PBEsol ΔSCF on r²SCAN geometries run on zinc-blende ZnSe (F-43m), Li on Zn's site next to a vacancy of Se, charge +1, atom: Se with 3 Zn at 2.41 to 2.43 Å and 1 Li at 2.42 Å, 2.4 Å from the defect (remark: such values missed their lab check, which had only other elements) finished: Se 3d core-electron binding energy shift (ΔCEBE) relative to the pristine lattice = -0.08 eV